DFT results

ZnTe (P-3m1), neutral Zn antisite on the Te site (ZnTe), 36-atom supercell, Zn-rich conditions by r2SCAN+D3(BJ) => formation enthalpy 2.6 eV
CdSn2O2Br2 (C2/m), sheet, 2 layers by HSE12s => calculated lowest direct band-gap energy E_dir 3.013 eV
ZnIn4P4S (R3m), (11-20) surface, 4.1 Å film by GGA-PBEsol => surface energy per unit area 0.5 J/m²
(101)-oriented Nb5Mo4Cu surface (P4/mmm), 9.4 Å thick layer by r2SCAN+SOC => average DOS within approximately ±0.2 eV of the Fermi level 0.931 states/eV per atom
SiGeC2 (Pmn2_1) by N12 => K_0 197 GPa
IrNi3Ge2 (Pmc2_1) by HSE06 => average DOS within approximately ±0.4 eV of the Fermi level 0.232 states/eV per atom
Ni2Al9 (P2_1/c), neutral Ni-site vacancy (VNi), 44-atom supercell, Al-rich conditions by SevenNet-l3i5 (machine-learned potential) => formation enthalpy 0.5 eV
Hf6HgBiPb (P-6) by r2SCAN+rVV10 (remark: doubtful) => mixing energy relative to Hf6HgBi2 and Hf6HgPb2 in the P-62m structure -1.447 meV/atom